Calculated properties

Calculations on centrosymmetric orthorhombic (Pbcn) HfO2 with Fe dopants on 18.8% of the metal sites and dopant-compensating vacancies on 4.69% of the O sites (zero external stress, random alloy modelled by one Hf26Fe6O61 SQS) with HSE06 on r²SCAN+rVV10 geometries (remark: not checked against measurements) yield a top of the occupied states relative to that of the polar Pca2_1 phase, anion-aligned of -0.04 eV and a lowest unoccupied level relative to that of the polar Pca21 phase, aligned at the anions of 0.24 eV.
With PBEsol + Boltzmann transport with a constant mean free path, we obtain for InNi2Lu2 [P4/mbm, No. 127] (relaxed using the r2SCAN functional) (remark: the same calculation in r2SCAN missed its lab check) a low-field ordinary Hall constant at 295 K for a field applied along the a direction (positive if hole-like) of -0.893 ×10⁻¹⁰ m³/C, a low-field ordinary Hall coefficient R_H at 295 K for B ∥ c of -1.47 ×10⁻¹⁰ m³/C and an orientation-averaged normal Hall coefficient at 295 K (low field, negative for n-type conduction) of -1.09 ×10⁻¹⁰ m³/C.
Calculations on the 1st TS of Al-N scission in AlN wet etching (etchant H2SO4, water solvent, cluster model Al(OH)2(H2O)-NHAl(OH)2(H2O)) (3 further explicit waters, etchant at 1 mol/L, its parts already together, a path on which the metal first binds the new group; at this point: Al-O forms and H transfer) with B3LYP-D4/C-PCM yield an Al-N bond distance (bond to the leaving group) of 1.904 angstrom, an imaginary frequency magnitude of 63 cm^-1, an Al-O distance (forming bond) of 2.816 angstrom and an entering group–reaction centre–leaving group angle of 79 deg.
With LC-ωPBE-D3(BJ)/SMD//B3LYP-D4, we obtain for the aqueous cleavage of the Si-F bond of Si(OH)3-F by water (helped by HF) (3 further explicit waters, etchant at 1 mol/L, associative path) (remark: this method missed its lab check; the change with temperature is unreliable) a log10 of the per-bond transition state theory rate in s⁻¹ at 80 °C in 1 M etchant of -0.2.
Calculations on the band of the skeletal bend at N bonded to two C and two Hf (mixed with the rock of CH3 bonded to N; the higher in wavenumber of 2 such; one mode per cell) at the reacting site after the step SiMe3(NMe2) → SiMe3* + NMe2* on clean (-111) surface of HfO2 in the monoclinic phase (lateral cell size 1.3 nm²) with DFT-PBEsol (remark: not checked against measurements; the product may have lower forms) yield a per-cell infrared absorption intensity for light polarized normal to the surface of 2.4 km/mol.
Calculations on gallium-doped tetragonal ZrO2 (space group P42/nmc) with Ga on 12.5% of its cation sites and compensating vacancies on 3.12% of its O sites (lattice-matched to the polar phase's (111) plane under +2% biaxial strain, own minimum-energy orientation, cation disorder from a single Zr28Ga4O62 SQS) with r²SCAN+rVV10 (remark: not checked against measurements; the tetragonal cell is distorted, and is tetragonal only on average) yield a calculated energy band gap (counting any defect levels) of 4.35 eV.
Calculations on a neutral Ga atom on Si's site in H-covered Si(111) (1.15 nm² cell) with HSE06-D3(BJ)//r²SCAN+rVV10 (remark: r2SCAN+rVV10 missed its lab check) yield a segregation energy from the eighth atomic layer to the top atomic layer (negative if favourable) of 0.23 eV, a segregation energy from the eighth atomic layer to the second atomic layer (negative if favourable) of 0.12 eV, a segregation energy from the eighth atomic layer to the third atomic layer (negative if favourable) of -0.01 eV, a segregation energy from the eighth atomic layer to the fourth atomic layer (negative if favourable) of 0.01 eV and a segregation energy from the eighth atomic layer to the top atomic layer, with that site's H gone to the gas as ½ H2 (negative if favourable) of -0.25 eV.
With HSE06-D3(BJ)//r²SCAN+rVV10, we obtain for the reaction SiHCl3(g) → SiCl3* + H* (dissociative adsorption; SiCl3 goes to the Si rest atom and H to the Si adatom) at an adatom and the nearest rest atom (bare Si and bare Si) on clean Si(111)-2×2 with adatoms (1.54 nm² cell) (remark: not checked against measurements) an adsorption energy E_ads of the reactant (negative = exothermic) of -0.60 eV and a product energy relative to the isolated reactants of -2.50 eV.
With DFT (r2SCAN), we obtain for a Pt atom (bonded to 1 Al at 2.45 Å and 9 Pt at 2.68 to 2.97 Å; in the electrode's outer plane) in a stack of amorphous Al2O3 between Pt(111) electrodes (remark: one small model of the interface) a q_Bader(Pt) in the ground state of -0.58 e.
Calculations on pseudomorphic Au/Ir(110) with r²SCAN+rVV10 (remark: this method missed its lab check on wetting) yield a ΔE per atom for adding monolayer 1 from unstrained bulk metal (< 0 for wetting) of -0.63 eV, a film growth energy per atom for monolayer 2, referenced to the relaxed bulk metal of -0.02 eV, a film growth energy per atom for monolayer 3, referenced to the relaxed bulk metal of -0.01 eV, a surface energy change Δγ at 1 ML, with the film metal referenced to its bulk of -0.97 J m⁻², a per-atom atomization energy of the first adsorbed monolayer, to free atoms and the bare substrate of 4.45 eV and a first-monolayer subsurface energy relative to the surface overlayer, per atom (negative if burial is favoured) of 1.83 eV.
Calculations on gaseous TiCp2Me (name: bis(cyclopentadienyl)(methyl)titanium) with binary-encounter-Bethe (BEB) theory on Hartree-Fock orbitals with an ωB97M-V threshold (remark: not checked against measurements; Hartree-Fock's electronic state may differ from DFT's) yield a total EI cross section (50 eV) of 27.6 Å², a total EI cross section (70 eV) of 29.0 Å², a total EI cross section (100 eV) of 28.1 Å², a total EI cross section (200 eV) of 22.1 Å², a total EI cross section (500 eV) of 13.0 Å² and a total EI cross section (1000 eV) of 7.85 Å².
Calculations on B on Si's site next to F on O's site in α-quartz SiO2 [P3221] (charge -1, spin 1/2, about C1 symmetry) with hybrid DFT (HSE06) (remark: this charge is never the stable one) yield a summed spin population Σρ(B) of 0.01 electrons, a summed spin population Σρ(F) of 0.11 electrons, a summed spin population Σρ(O) of 0.24 electrons and a summed spin population Σρ(Si) of 0.65 electrons.